With LDA, we obtain for ZrNbIr10 in C2/m (remark: doubtful: it includes the strain energy of another functional's geometry) a mixing energy relative to NbIr5 and ZrIr5 in the Cmmm structure of 2.241 meV/atom.